Calculations on Ti at the Hf position next to interstitial H in zircon-type HfSiO4 (charge state 0, total spin 1/2, approximate point group C1) with DD-PBE0 on HSE06 geometries yield a net spin on all the H atoms of 0.01 electrons, a net spin on all the Hf atoms of 0.00 electrons, a net spin on all the O atoms of 0.07 electrons, a net spin on all the Si atoms of 0.01 electrons and a net spin on all the Ti atoms of 0.92 electrons.